r²SCAN gives a (310)-oriented CaCr₄C₄ surface [I4/m, No. 87] a work function Φ of 4.0 eV.

GGA-PBEsol predicts that a (041)-oriented LaAg₄Ga₂ surface [Cmmm, No. 65] has a work function Φ of 4.0 eV.

r²SCAN gives a (102)-oriented MnFe₂Ge₂ surface [Pmma, No. 51] a work function Φ of 4.2 eV.

r2SCAN+rVV10 gives a (100)-oriented La₅IrIn₂ surface [Pbam, No. 55] a work function Φ of 2.7 eV.

r²SCAN gives a (001)-oriented Cu₅Au₄Al surface [P-1, No. 2] a work function Φ of 4.7 eV.

r²SCAN gives a (010)-oriented YRhGa₃Ge surface [Cmcm, No. 63] a work function Φ of 4.2 eV.

r²SCAN predicts that the (101) surface of tetragonal WSi2 [I4/mmm] has a work function Φ of 5.1 eV. When WSi2 (I4/mmm) is measured, the work function is 4.7 eV (300 K).

r²SCAN gives a (10-11)-oriented LaPt₂B surface [P6₂22, No. 180] a work function Φ of 2.6 eV.

r²SCAN predicts that a (105)-oriented NaGd₄S₅ surface [Immm, No. 71] has a work function Φ of 2.4 eV.

r²SCAN predicts that the (211) surface of La3PbC [Pm-3m] has a work function Φ of 2.5 eV.

r2SCAN+rVV10 gives a (321)-oriented Ag₄TeS₅ surface [I4/m, No. 87] a work function Φ of 5.5 eV.

r²SCAN predicts that a (100)-oriented NaIrIn₅ surface [P4/mmm, No. 123] has a work function Φ of 4.0 eV.

r²SCAN predicts that a (111)-oriented NiCr₂Te₄ surface [Fd-3m, No. 227] has a work function Φ of 4.9 eV.

r²SCAN predicts that a (151)-oriented Fe₅Co surface [Cmmm, No. 65] has a work function Φ of 4.4 eV.

r²SCAN gives a (021)-oriented Zr₄FeN₂ surface [Cmcm, No. 63] a work function Φ of 3.1 eV.

r²SCAN gives the (100) surface of Ag5B3 [I4/mcm] a work function Φ of 4.4 eV.

r²SCAN gives a (10-10)-oriented D019 WIr₃ surface [P6₃/mmc, No. 194] a work function Φ of 5.2 eV.

r²SCAN predicts that the (201) surface of Fe5C2 [C2/c] has a work function Φ of 4.4 eV.

r²SCAN gives the (100) surface of half-Heusler MgPdSb [F-43m] a work function Φ of 4.3 eV.

r²SCAN predicts that a (203)-oriented Sr₂CuMnO₃S surface [P4/nmm, No. 129] has a work function Φ of 3.6 eV.

r2SCAN+rVV10 predicts that a (104)-oriented Ta₅W₃ surface [P4/mmm, No. 123] has a work function Φ of 5.0 eV.

r²SCAN gives a (001)-oriented Co₃Sn₄ surface [C2/m, No. 12] a work function Φ of 4.1 eV.

r²SCAN gives the (11-2) surface of PaHfCo2 [P21/m] (no spin) a work function Φ of 3.7 eV.

r2SCAN+rVV10 predicts that a (201)-oriented SrPtSn surface [Pnma, No. 62] has a work function Φ of 3.3 eV.